DFT results

r²SCAN on r²SCAN+rVV10 geometries run on OH-terminated m-HfO2(-111) (terminal OH: 2.3 nm⁻², bridging OH: 2.3 nm⁻²), Cl atom (in Cl2OV; bonded to V) of the adsorbed product of the step O-H* + VOCl3 → O-VOCl2* + HCl, coverage 0.76 per nm² (remark: the product may have lower forms) finished: ground-state partial charge on Cl from Bader analysis = -0.48 e, final-state Bader charge of Cl, including the core-hole charge = 0.12 e, gain in QTAIM electron population of the adsorbate due to the core hole (exaggerates the charge transfer) = 0.34